Calculated properties

Crystal; Space group; Case; Functional; Remark; Result
Y2AuSi2; P4/mbm; -; DFT (r2SCAN); -; "a-axis length 6.872 Å; c-axis lattice parameter 4.305 Å; mass density 7.040 g/cm^3; avg. NN distance rNN 2.665 Å; minimum interatomic distance 2.392 Å"
Mg2Sc6CO; Fm-3m; Zn-for-Mg substitution, 1 in 6; vdW-DF2; -; density of states N(E) averaged over approximately EF ± 0.4 eV 0.928 states/eV per atom
RuPt5Pd4; P4/mmm; -; DFT (PBEsol); -; "elastic constant C33 329.4 GPa; elastic constant C44 97.25 GPa; polycrystalline Poisson's ratio ν (Hill average) 0.350; polycrystalline P-wave velocity 4.676 km/s; S-wave velocity of the polycrystalline material 2.249 km/s; Debye temperature ΘD from the average sound velocity 307.8 K"
Sc3SiSe2(010) surface; C2/c; 5.7 Å film; r²SCAN+SOC; -; calculated electronic band gap 0.00 eV
BaPd6Ge4; P-6m2; neutral Ge self-interstitial, 33-atom cell; r²SCAN+SOC; -; density of states N(E) averaged over approximately EF ± 0.4 eV 0.393 states/eV per atom
RbAuS2; P4/mbm; -; DFT (LDA); -; "elastic constant C44 16.44 GPa; polycrystalline Poisson's ratio ν (Hill average) 0.294; polycrystalline P-wave velocity 3.150 km/s; S-wave velocity of the polycrystalline material 1.702 km/s; Debye temperature ΘD from the average sound velocity 195.1 K"
YSc7N8; Fm-3m; neutral vacancy on the N sublattice (next to 5 Sc and 1 Y), 32-atom cell, from the pure elements; DFT (PBEsol); doubtful; E_form 3.35 eV
SnAgAuInBi; P3m1; -; DFT (r2SCAN); doubtful: the cell and its end members may not have kept one structure; mixing energy relative to SnAu2InBi and SnAg2InBi in the P3m1 structure 73.04 meV per atom
TiRh2Al8; Immm; neutral vacancy on the Rh sublattice, 33-atom cell, from the pure elements; hybrid DFT (HSE06); doubtful: it includes the strain energy of another functional's geometry; E_form 4.10 eV
Sr2ZnO2I2; -; N-for-O substitution in a sheet, 1 in 8; r²SCAN+D4; -; vacuum work function 5.40 eV
LaPt2Zn2; P4/mmm; -; r²SCAN+SOC; -; density of states N(E) averaged over approximately EF ± 0.4 eV 0.456 states/eV per atom
AuCu(110) surface; I4_1/amd; 12.0 Å film; EAM (force field); -; surface energy γ 1.64 J/m2